{"compound": "Ti2NbCN2", "space_group": "I4/mmm, tetragonal", "method": "PBEsol+DMFT", "maximum long-time d-shell magnetic moment in the paramagnetic phase [μ_B]": 0.067, "largest instantaneous d-electron local moment [μ_B]": 1.638, "QP mass enhancement": 1.141}
{"compound": "1T-palladium diselenide", "method": "PBEsol+DMFT", "maximum long-time d-shell magnetic moment in the paramagnetic phase [μ_B]": 0.034, "largest instantaneous d-electron local moment [μ_B]": 0.952, "QP mass enhancement": 1.036}